First-principles data

| Formula | Space group | System | Theory | Remark | Surface energy [J/m²] |
|---|---|---|---|---|---|
| In4GaP3Sb2 | R3m | (11-20) surface, 6.4 Å film | PBEsol | - | 0.50 |
| Co3Se4 | C2/m | (001) surface, 5.3 Å film | PBEsol | - | 0.96 |
| In2GaSbAs2(11-20) | P3m1, no. 156 | 8.8 Å thick film | PET-MAD-S 1.6+D3(BJ) (machine-learned potential) | - | 0.68 |
| arsenopyrite (FeAsS) | - | (010)-oriented surface, 14.0 Å thick film | PBEsol | doubtful | 1.49 |